Calculated properties

formula  space group  system  theory  remark  result
diamond cubic Si  Fd-3m  Sb on Si's site next to Te on Si's site, in its lowest form at each charge  HSE06 hybrid DFT  the pair may not be bound  transition level above the valence band top at a hydrostatic volume change of -1.5% (+2/+1) 0.221 eV; transition level above the valence band top at a hydrostatic volume change of +1.5% (+2/+1) 0.253 eV; transition level above the valence band top at -2% biaxial strain in the (001) plane in the most favourable orientation (+2/+1) 0.114 eV; transition level above the valence band top at +2% biaxial strain in the (001) plane in the most favourable orientation (+2/+1) 0.097 eV; transition level above the valence band top at -1% strain under uniaxial stress along [110] in the most favourable orientation (+2/+1) 0.150 eV; transition level above the valence band top at +1% strain under uniaxial stress along [110] in the most favourable orientation (+2/+1) 0.200 eV
silicon vacancy on the (110)-oriented surface of C11b-structured WSi2 terminated by both Si and W atoms  -  unreconstructed surface  PBEsol + transition-state theory with r²SCAN vibrations  the same calculation in r2SCAN missed its lab check on pure metals' adatoms; this ideal face wouldn't be stable in equilibrium; may not be converged with the cell's size  log10 of the surface mass-transport diffusivity δD in cm³/s at 100 °C (across [-110], stoichiometric crystal) -39.2; log10 of the surface mass-transport diffusivity δD in cm³/s at 300 °C (across [-110], stoichiometric crystal) -29.0; log10 of the surface mass-transport diffusivity δD in cm³/s at 400 °C (across [-110], stoichiometric crystal) -26.2
clean Pt(111) single-crystal surface  -  ordered monolayer of the carboxylic acid C3H6O2 (R-COOH → RCOO* + ½ H2, R = ethyl), 5 molecules/nm², 1 per cell  r²SCAN+rVV10 on rev-vdW-DF2 geometries  not checked against measurements  reaction energy per molecule (from the uncoated surface and the gas, negative if favourable) -0.61 eV; work function of the uncoated surface 5.84 eV
reaction Ir(CH2CHCH2)(CO)3(g) + 1/4 O2(g) → Ir(s) + CH2CCH2(g) + 3 CO(g) + 1/2 H2O(g)  -  -  CCSD(T) with measured sublimation enthalpies  -  reaction enthalpy at 298 K 1.28 eV
RuAl  Pm-3m, no. 221  complex formed by two interstitial carbon atoms, CsCl-type, 108 sites, 5.24 Å separation, no host atom shared as a neighbour, every C surrounded by 2 Al and 4 Ru  r2SCAN meta-GGA  not checked against measurements  binding energy (positive if they attract) -0.052 eV
metathesis reaction Hf(C2H5)F3 + Zn(C2H5)2 → Hf(C2H5)2F2 + Zn(C2H5)F in the gas phase  -  -  PBE0-D3(BJ)//ωB97X-D3(BJ)  not checked against measurements  reaction enthalpy at 298 K 110.7 kJ/mol
(100) HfF4 surface  -  ligand transfer F* + Al(C2H5)3 → C2H5* + AlF(C2H5)2, which hands C2H5 to a top Hf atom (originally bonded to 6 F), 1.52 nm² surface cell  rev-vdW-DF2//r²SCAN+rVV10  not checked against measurements  adsorption energy before reaction (negative if bound) -1.34 eV; reaction energy (from the separated reactants to the separated products) 0.14 eV; reaction energy (from the separated reactants to the adsorbed products, before desorption) -1.54 eV; desorption energy of the gaseous product 1.69 eV; reaction energy (from the separated reactants to the separated products, in the surface's lowest form found) 0.03 eV
the aqueous cleavage of the Si-O bond of Si(OSiH3)(OH)F-OSiH3 (a cluster model of SiO2) by HF2⁻ with NH4⁺  -  3 further explicit waters, etchant at 1 mol/L, its parts already together, an alternative to the lowest path found, associative path  PBE0-D3(BJ)/SMD//B3LYP-D4  this method missed its lab check  Gibbs energy barrier at 25 °C (largest rise from the reactants or any minimum reached first) 51.2 kJ/mol